Simulation summary

polar orthorhombic (Pca21) HfO2 with La on 3.12% of the cation sites and P on 3.12% of the cation sites, stress-free, one quasi-random Hf30LaPO64 cell by HSE06 (remark: not checked against measurements) -> lattice constant a 5.271 Å, lattice constant b 5.051 Å, lattice constant c 5.100 Å
Ca/Ti co-doped rocksalt Al0.67Sc0.33N with 2.08% Ca and 2.08% Ti on the cation sites, stress-free, one quasi-random Al30Sc16TiCaN48 cell by r2SCAN (remark: not checked against measurements) -> lattice constant a 4.242 Å
Mg-Sn co-doped h-BN-like AlN (16.7% Mg, 16.7% Sn of cation sites), constrained to be planar, stress-free, one quasi-random Al32Mg8Sn8N48 cell by r2SCAN (remark: not checked against measurements) -> lattice constant a 3.400 Å, lattice constant c 4.333 Å
Li/Si co-doped rocksalt GaN with 2.08% Li and 4.17% Si on the cation sites, stress-free, one quasi-random Ga45Si2LiN48 cell by PBEsol (remark: not checked against measurements) -> lattice constant a 4.210 Å